With G₀W₀@r2SCAN, we obtain for LaNb2O6 in Pnma (start: r²SCAN) a G0W0 electron lifetime at 2 eV of 2.8 fs, a single-shot GW inelastic MFP of excited electrons at 2 eV of 0.1 nm and a single-shot GW inelastic MFP of excited electrons at 5 eV of 0.2 nm.